NbCu<sub>3</sub>Te<sub>2</sub>S<sub>2</sub> (Cmm2); r2SCAN+rVV10; lattice thermal conductivity along a at 300 K by the Boltzmann equation in r2SCAN: 6.53 W/(m K); lattice thermal conductivity along b at 300 K by the Boltzmann equation in r2SCAN: 6.48 W/(m K); lattice thermal conductivity along c at 300 K by the Boltzmann equation in r2SCAN: 5.78 W/(m K); free path beyond which half of the heat is carried at 300 K by the Boltzmann equation in r2SCAN: 91.0 nm; mean lattice thermal conductivity with one isotope of each element at 300 K by the Boltzmann equation in r2SCAN: 6.41 W/(m K); share of the heat-carrying phonons' scattering that is by four-phonon collisions at 300 K by the Boltzmann equation in r2SCAN: 12.0 %
SnTi<sub>9</sub>O<sub>20</sub> (C2/m); Boltzmann equation in r2SCAN; mean width of the phonons, as a share of their frequency, at 300 K by the Boltzmann equation in r2SCAN: 15.97 %